| formula | space group | case | functional | remark | result |
|---|---|---|---|---|---|
| Cu2BaO | P4/nmm | - | r²SCAN | - | modulus of rigidity 16 GPa; Young's modulus (Y) 45 GPa |
| Ru4Te7Se | R3 | (01-12) surface | r²SCAN | may be polar | surface energy 1.16 J/m2 |
| ErLi2RbCl6 | P312 | - | r²SCAN+rVV10 | - | ΔEf -2.40 eV atom⁻¹ |
| GaScS3 | Cc | - | r²SCAN | - | magnetization M 0.00 Bohr magnetons per atom |
| MoTiHfC3 | P-3m1 | - | r²SCAN | - | magnetization M 0.00 Bohr magnetons per atom |
| Ta2ZnO6 | P42/mnm | temperature: 300, mass of: Ta, mass: 121.8 | Boltzmann equation in PET-MAD, on a structure that the potential relaxed and DFT didn't, with Ta's mass set to 121.8 | - | relative coherence contribution to the lattice thermal conductivity at 300 K (BTE, machine-learned potential, mass of one element modified) 21.63 %; four-phonon scattering fraction for heat-carrying phonons at 300 K (BTE, MLIP, one element's mass changed) 14.6 %; phonon mean free path at 50% cumulative lattice thermal conductivity at 300 K (BTE, machine-learning potential, one element's mass changed) 5.0 nm; κ_lat(300 K) along the a axis from the BTE with MLIP force constants and mass substitution on one element 4.10 W/(m·K); b-axis lattice thermal conductivity κ_lat at 300 K with mass substitution on one element (machine-learned interatomic potential, phonon BTE) 4.10 W/(m·K); c-axis κL at 300 K (MLIP, phonon BTE, one element's mass modified) 3.18 W/(m·K) |
| Ta2MgN3 | P63/mcm | (11-22) surface | r²SCAN | - | work function Φ 3.87 eV |
| Np3O8 | Pm | - | r²SCAN | - | magnetization M 0.00 Bohr magnetons per atom |